Simulation summary

| formula | symmetry | functional | remark | total magnetic moment per atom [μ_B/atom] |
|---|---|---|---|---|
| Tb4FeGa6Ge6 | Im-3m | r²SCAN | 4f moments left out | 0.00 |
| hexagonal InRhEr | P-62m, No. 189 | r²SCAN | 4f moments left out | 0.00 |
| tetragonal Zr3MgN4 | I4/mmm, No. 139 | r2SCAN+rVV10 | - | 0.00 |
| orthorhombic Sc2YS4 | Cmcm, No. 63 | r²SCAN | - | 0.00 |